| crystal | system | functional | remark | total spin-up minus spin-down population of the Ag atoms [electrons] | total spin-up minus spin-down population of the Hf atoms [electrons] | total spin-up minus spin-down population of the O atoms [electrons] |
|---|---|---|---|---|---|---|
| m-hafnia | Ag interstitial, defect charge 0, electron spin 1/2, point symmetry ~C1 | PBEsol on HSE06 geometries | this charge is never the stable one | 0.21 | 0.38 | 0.41 |